crystal & space group & system & functional & remark & result \\
\hline
(331)-oriented cubic pyrochlore Y$_{2}$Ge$_{2}$O$_{7}$ surface & - & - & r2SCAN meta-GGA & may be polar & surface energy γ 1.62 J/m² \\
(001)-oriented Pb$_{15}$TiO$_{17}$ surface & No. 25 & - & r2SCAN meta-GGA & - & surface energy γ 0.15 J/m² \\
Ag2Ti4O9 & C2/m & - & r2SCAN meta-GGA & - & theoretical band gap E$_{g}$ 1.96 eV \\
TiVSiC & P-3m1 & - & r2SCAN meta-GGA & - & cell volume per atom 12.0 A^3/atom \\
BiIrS & No. 198 & - & QSGW with the vertex & - & bandgap E$_{g}$ (QSGW + vertex) 1.20 eV; minimum vertical gap E$_{g}$,dir at the vertex-corrected QSGW level 1.59 eV \\
AgCdInSe3 & C2221 & (110) surface & r2SCAN meta-GGA & - & r2SCAN E$_{ads}$(H$_{2}$, molecular) -0.05 eV \\
Sc$_{3}$SeS$_{3}$ & No. 214 & - & r2SCAN meta-GGA & - & density 3.48 g/cc; ΔE vs. competing phases 48 meV per atom; cohesive energy of the solid 5.46 eV per atom; total DOS at the Fermi energy 0.38 per eV per atom \\
Ti4TaN4 & I4/m & - & r²SCAN+rVV10 & - & elastic shear modulus 164 GPa; Young's modulus E 410 GPa \\